DFT results

hexagonal Sc2AuC (P63/mmc, no. 194) by r²SCAN => EFG V_zz (Sc) 2.04 ×10²¹ V/m², quadrupole asymmetry parameter for scandium 0.00, modulus of the scandium nuclear quadrupole coupling e²Qq/h 10.9 MHz, highest Sc NQR frequency 2.33 MHz, EFG V_zz (C) 0.65 ×10²¹ V/m², quadrupole asymmetry parameter for carbon 0.00